DFT results

Calculations on Sc8Sn2Se3S3 in #12 with HSE06 yield a volume of 20.5 Å³ per atom.